Calculated properties

| Compound | Symmetry | Case | Functional | Largest persistent d-electron local moment in the paramagnet [μ_B] | Largest unscreened (instantaneous) d-shell local moment [μ_B] |
|---|---|---|---|---|---|
| Mn-Fe-Pt-Ni compound MnFe5PtNi | Amm2 | - | PBEsol+DMFT | 3.532 | 3.697 |
| strontium aluminum oxide SrAl4O7 | C2/c | Mo at the Sr position, site fraction 1/4 | PBEsol+DMFT | 3.826 | 3.888 |